Simulation summary

| Crystal | Symmetry | Functional | Result |
|---|---|---|---|
| LaTaO4 | P2/c | HSE06 | calculated least direct gap 5.81 eV |
| BaY2O4 (barium yttrium oxide) | Pnma, no. 62 | HSE06 | calculated least direct gap 4.84 eV; calculated band gap with spin-orbit coupling 4.83 eV |